formula & symmetry & system & theory & remark & result \\
\hline
F$_6$Fr$_2$GaNa & No. 225 & - & hybrid DFT (HSE06) & without LO-TO splitting & highest zone-center phonon 484 cm⁻¹ \\
CuSb$_4$Sn$_2$Zn & No. 82 & at 4.5 GPa & hybrid DFT (HSE06) & - & computed band gap 0.00 eV \\
B2 AlPt & No. 221 & - & hybrid DFT (HSE06) & without LO-TO splitting & highest zone-center phonon 217 cm⁻¹ \\
In$_3$P$_2$Sb & No. 44 & - & DFT (PBEsol) & - & volume 28.2 Å³ per atom \\